Formula  Symmetry  System  Theory  Remark  Result  experimental value
Ga6P5Sb  Cm  neutral P vacancy (site 1 of 3), 36-atom cell  r2SCAN+SOC  -  calculated maximum bandgap in the neighbourhood of the Fermi energy 0.418 eV; calculated energy gap between occupied and unoccupied states 0.000 eV  -
Fe$_{7}$Rh  No. 166  neutral Fe monovacancy (next to 13 Fe and 1 Rh), 32-atom cell, Fe-rich growth conditions  MACE-MPA-0 (machine-learned potential)  -  formation enthalpy 2.03 eV  -
UPdGa  No. 157  neutral U monovacancy, cell size N$_{atoms}$ = 27  HSE  -  DOS near E$_{F}$ (about ±0.4 eV) 0.465 states/eV per atom; spin polarisation in the vicinity of the Fermi level 4.36 %; total spin magnetic moment of the cell 18.74 Bohr magnetons; maximum local spin moment 2.052 Bohr magnetons  -
Na$_{2}$MgSnSe$_{4}$ (100) surface  No. 82  film thickness 6.9 Å  PET-OMAD-S (machine-learned potential)  doubtful: the cells may differ in a second way, such as a distortion that only some of them made, so their differences needn't come from the stated change  surface energy 0.29 J/m²  -
B1 potassium bromide  -  -  HSE  -  photon energy at which the absorption coefficient reaches 10 μm⁻¹ 6.359 eV; optical reflectance for 589 nm light 5.304 %; index of refraction n for 589 nm light 1.598; Im(ñ) at 589 nm 0.000; index of refraction n for 193 nm light 1.919; Im(ñ) at 193 nm 0.158  refractive index 1.537 (at 2700 nm)
In3GaSe4  Pm  sheet, 2 layers  DFT-LDA  doubtful  directionally averaged hole effective mass (harmonic mean) 2.204 m0  -
TaMo$_{3}$S$_{4}$Te$_{4}$  No. 6  neutral Mo antisite on the Te site (site 2 of 4), cell size N$_{atoms}$ = 24  vdW-DF2  -  DOS near E$_{F}$ (about ±0.4 eV) 0.192 states/eV per atom  -
Ir$_{3}$CuZn$_{4}$ (100) surface  No. 139  film thickness 10.5 Å  HSE  -  calculated E$_{g}$ 0.00 eV  -